Computed values

crystal, symmetry, system, functional, remark, result
MnFe2Ni3, "C2/m, No. 12", -1% biaxial strain in the (100) plane, PBEsol, -, density of electronic states g(E) within roughly 0.4 eV on either side of the Fermi level 1.074 states/eV per atom; degree of spin polarisation around EF 10.70 %; largest atomic spin magnetic moment 2.482 Bohr magnetons; E_strain 2.113 meV atom⁻¹; average in-plane stress (σxx + σyy)/2 (tensile > 0) -3.232 GPa
W2MoReS8, P-6m2, +2% biaxial strain in the (0001) plane, GFN1-xTB (tight binding), -, density of electronic states g(E) within roughly 0.4 eV on either side of the Fermi level 0.218 states/eV per atom
InAl5N5As, "P3m1, No. 156", on the lattice of GaAl5N5As, rVV10, -, density of electronic states g(E) within roughly 0.4 eV on either side of the Fermi level 0.142 states/eV per atom
CrFePtNi, Pmm2, -, revTPSS, -, density of electronic states g(E) within roughly 0.4 eV on either side of the Fermi level 0.881 states/eV per atom; largest atomic spin magnetic moment 2.822 Bohr magnetons
MnOTe, "Imm2, No. 44", "+2% biaxial strain in the (001) plane, other dimensions held", PBEsol, -, density of electronic states g(E) within roughly 0.4 eV on either side of the Fermi level 0.459 states/eV per atom; largest atomic spin magnetic moment 2.925 Bohr magnetons; E_strain 4.741 meV atom⁻¹; average in-plane stress (σxx + σyy)/2 (tensile > 0) 2.078 GPa
HgS, "I4/mmm, No. 139", -, rev-vdW-DF2, -, density of electronic states g(E) within roughly 0.4 eV on either side of the Fermi level 0.376 states/eV per atom; ΔE relative to Cmcm -96.45 meV atom⁻¹
Zr3Au4, "R-3, No. 148", -, PBEsol, -, density of electronic states g(E) within roughly 0.4 eV on either side of the Fermi level 0.920 states/eV per atom
ordered CrW0.5Mo0.5N2, "P3m1, No. 156", +1.6% biaxial strain in the (0001) plane, PBEsol, -, density of electronic states g(E) within roughly 0.4 eV on either side of the Fermi level 0.621 states/eV per atom
SrFeCO2, "P4/mmm, No. 123", spins alternating (001) planes, MS2, -, density of electronic states g(E) within roughly 0.4 eV on either side of the Fermi level 0.432 states/eV per atom; largest atomic spin magnetic moment 1.773 Bohr magnetons
RuNi3Si8, "C2/m, No. 12", -, PBEsol, -, density of electronic states g(E) within roughly 0.4 eV on either side of the Fermi level 0.220 states/eV per atom
rhombohedral Bi, R-3m, -, LDA, doubtful, density of electronic states g(E) within roughly 0.4 eV on either side of the Fermi level 0.185 states/eV per atom; unscreened plasma frequency along c 1.698 eV; mean ρ0 × λ over crystal directions 82.43 10⁻¹⁶ Ω m²; ab-plane ρ × λ 70.62 10⁻¹⁶ Ω m²; c-axis resistivity scaling figure of merit (ρ0λ) 123.8 10⁻¹⁶ Ω m²
RbTeSeO6, "Imma, No. 74", on the lattice of CsTeSeO6, r²SCAN, -, density of electronic states g(E) within roughly 0.4 eV on either side of the Fermi level 0.086 states/eV per atom
PdNi2Si3, "P4mm, No. 99", -, TPSS, -, density of electronic states g(E) within roughly 0.4 eV on either side of the Fermi level 0.278 states/eV per atom
Co3NiSi8, "Cmmm, No. 65", +2% uniaxial strain along [100], PBEsol, -, density of electronic states g(E) within roughly 0.4 eV on either side of the Fermi level 0.283 states/eV per atom
ordered PtGe0.125Si0.875, "Pm, No. 6", -1.2% biaxial strain in the (001) plane, vdW-DF-cx, -, density of electronic states g(E) within roughly 0.4 eV on either side of the Fermi level 0.252 states/eV per atom
Cr2OSe, "P-4m2, No. 115", no spin, SCAN, -, density of electronic states g(E) within roughly 0.4 eV on either side of the Fermi level 1.114 states/eV per atom